Computed values

With HSE06-D3(BJ)//r2SCAN+rVV10, we obtain for the reaction O-H* + AlCl3 → O-AlCl2* + HCl (first ligand exchange) on Si(100)-2×1 saturated with coadsorbed OH and H (one pair per dimer, all OH on one side of the row) (cell area 1.18 nm²) (remark: r2SCAN+rVV10 missed its lab check on barriers) a transition-state energy above the adsorbed reactants of 0.98 eV, a saddle-point energy relative to the reactant asymptote of -1.08 eV and a reverse activation energy relative to the adsorbed products of 0.57 eV.